DFT results

Hf3Ti2Ga3 [P63/mcm], neutral Ti vacancy, 32-atom cell
functional: PBEsol
average outward movement of the atoms coordinating the defect site: -0.033 Å
displacement d_max of the most displaced host atom: 0.122 Å

Ta2O5 [C2/m], neutral O vacancy defect (site 2 of 3), 28 atoms per supercell
functional: PBE
average outward movement of the atoms coordinating the defect site: -0.180 Å
displacement d_max of the most displaced host atom: 0.246 Å

Ag9InSnSb [P4mm], neutral Ag vacancy (next to 8 Ag and 4 Sb), 24-atom cell
functional: PBE
average outward movement of the atoms coordinating the defect site: -0.032 Å
displacement d_max of the most displaced host atom: 0.057 Å

ordered Mg0.5Zn0.5O [P3m1], neutral Mg-on-Zn antisite, 36 atoms per supercell
functional: PBEsol
average outward movement of the atoms coordinating the defect site: -0.010 Å
displacement d_max of the most displaced host atom: 0.033 Å

Sr2TiRuO6 [I4/m], neutral Ti-on-Sr antisite, 30-atom cell
functional: PBE
average outward movement of the atoms coordinating the defect site: -0.101 Å
displacement d_max of the most displaced host atom: 1.345 Å

anatase (TiO2), neutral Ti vacancy defect, 30 atoms per supercell
functional: PBEsol
average outward movement of the atoms coordinating the defect site: 0.189 Å
displacement d_max of the most displaced host atom: 0.421 Å

ZrN [P6_3/mmc], neutral Zr vacancy defect, 36-atom supercell at +0.8% (0001) epitaxial strain
functional: PBEsol
average outward movement of the atoms coordinating the defect site: 0.112 Å
displacement d_max of the most displaced host atom: 0.116 Å

Cu2O [Pn-3m], neutral Cu vacancy defect, 24 atoms per supercell
functional: PBEsol
average outward movement of the atoms coordinating the defect site: -0.157 Å
displacement d_max of the most displaced host atom: 0.157 Å

Li4Nb3Mn3Te2O16 [Cm], neutral Li vacancy defect (site 2 of 4), 28 atoms per supercell
functional: r2SCAN
remark: not the ground state
average outward movement of the atoms coordinating the defect site: 0.135 Å
displacement d_max of the most displaced host atom: 0.220 Å

ordered Hf0.5Zr0.5W0.5Mo1.5 [R3m], neutral W-on-Mo antisite, 24 atoms per supercell
functional: PBEsol
average outward movement of the atoms coordinating the defect site: 0.006 Å
displacement d_max of the most displaced host atom: 0.007 Å

fluorite-type CoSi2 [Fm-3m], neutral Si vacancy defect, 48 atoms per supercell
functional: PBE
average outward movement of the atoms coordinating the defect site: -0.123 Å
displacement d_max of the most displaced host atom: 0.123 Å

TiW2CN2 [P-6m2], neutral W-on-Ti antisite, 24 atoms per supercell
functional: r2SCAN
average outward movement of the atoms coordinating the defect site: -0.012 Å
displacement d_max of the most displaced host atom: 0.021 Å

ordered InGa0.5Al0.5O3 [R3], neutral In vacancy defect (site 1 of 2), 40 atoms per supercell
functional: PBEsol
average outward movement of the atoms coordinating the defect site: 0.111 Å
displacement d_max of the most displaced host atom: 0.212 Å

γ-GaSe [R3m], neutral Ga-on-Se antisite (site 2 of 2), 28-atom cell
functional: PBE+D3(BJ)
average outward movement of the atoms coordinating the defect site: 0.116 Å
displacement d_max of the most displaced host atom: 0.163 Å

ordered Ga1.5Al0.5NAs [Cmm2], neutral Ga-on-Al antisite, 32 atoms per supercell
functional: PBEsol
average outward movement of the atoms coordinating the defect site: 0.041 Å
displacement d_max of the most displaced host atom: 0.051 Å

ordered GaSe0.75S0.25 [P3m1], neutral S vacancy defect, 32 atoms per supercell
functional: PBE+D3(BJ)
average outward movement of the atoms coordinating the defect site: -0.145 Å
displacement d_max of the most displaced host atom: 0.145 Å

Ca2NH [P-3m1], neutral H vacancy, 36-atom cell
functional: PBEsol
average outward movement of the atoms coordinating the defect site: 0.030 Å
displacement d_max of the most displaced host atom: 0.044 Å

PdAuAg2 [Pmm2], neutral Ag vacancy defect (next to 6 Ag, 2 Au and 4 Pd), 32 atoms per supercell
functional: PBEsol
average outward movement of the atoms coordinating the defect site: -0.033 Å
displacement d_max of the most displaced host atom: 0.072 Å

PtPd2Ni3Si3 [Amm2], neutral Pd vacancy defect, 36 atoms per supercell
functional: PBEsol
average outward movement of the atoms coordinating the defect site: -0.025 Å
displacement d_max of the most displaced host atom: 0.140 Å

IrSi [P2_13], neutral Si vacancy defect, 32 atoms per supercell
functional: PBEsol
average outward movement of the atoms coordinating the defect site: -0.011 Å
displacement d_max of the most displaced host atom: 0.134 Å

ordered WS0.5SeTe0.5 [P3m1], neutral Se vacancy defect (site 1 of 2), 24 atoms per supercell
functional: r2SCAN+D3(BJ)
average outward movement of the atoms coordinating the defect site: -0.111 Å
displacement d_max of the most displaced host atom: 0.140 Å

Ag2O3 [Fdd2], neutral O vacancy defect (3-fold site), 30 atoms per supercell
functional: PBE
average outward movement of the atoms coordinating the defect site: 0.084 Å
displacement d_max of the most displaced host atom: 0.764 Å

B4AlSb5 [Cm], neutral Sb vacancy (next to 3 B), 30-atom cell
functional: PBE
average outward movement of the atoms coordinating the defect site: -0.097 Å
displacement d_max of the most displaced host atom: 2.812 Å

Ba2HfNbO6 [P4/mmm], neutral Ba vacancy defect, 30 atoms per supercell
functional: PBEsol
average outward movement of the atoms coordinating the defect site: 0.067 Å
displacement d_max of the most displaced host atom: 0.118 Å